Computed values

With LDA, we obtain for CaGa3Al (I4mm) (at 2 GPa) a theoretical bandgap of 0.00 eV.